First-principles data

| Crystal | Case | Functional | Remark | net per-cycle Rh growth at 100 °C [atoms/nm²] | net per-cycle Rh growth at 200 °C [atoms/nm²] | net per-cycle Rh growth at 300 °C [atoms/nm²] | net per-cycle Rh growth at 400 °C [atoms/nm²] |
|---|---|---|---|---|---|---|---|
| thermal ALD Rh on Rh(111), pulse sequence RhH(CO)4 → O2 → NH3 | doses: 10 Pa for 2 s then 100 Pa for 10 s then 100 Pa for 10 s, with 5 s purges | a mean-field microkinetic model on rev-vdW-DF2 (worse than guessing on published processes) | this model missed its lab check; the model has no sink for the precursor's carbon, so any that stays limits growth; unlimited, CVD-like growth from an endless supply of gas | 10 | 5200 | 150000 | 140000 |